Calculated properties

Sb<sub>4</sub>S<sub>5</sub> (P2<sub>1</sub>, no. 4), under 3 GPa by r2SCAN+D3(BJ) → cell volume per atom 25.1 Å³/atom
ordered In<sub>0.75</sub>Al<sub>0.25</sub>As (P3m1, no. 156) by DFT-HSE06 → E<sub>f</sub> -0.40 eV atom⁻¹